## WS2 in P2_1/c
DFT-r2SCAN results
remark: doubtful: it includes the strain energy of another functional's geometry
E_form: -0.58 eV atom⁻¹
experimental value: WS2 (P63/mmc): formation enthalpy = -259.41 kJ/mol (298 K)

## TiZr2WSi4 in Pmm2
revPBE results
remark: doubtful: it includes the strain energy of another functional's geometry
E_form: -0.38 eV atom⁻¹

## Ta5V2C6Si in R3m
optB88-vdW results
remark: doubtful: it includes the strain energy of another functional's geometry
E_form: -0.57 eV atom⁻¹

## InGaAlP3 in Pmm2
PET-OMat-S (machine-learned potential) results
E_form: -0.41 eV atom⁻¹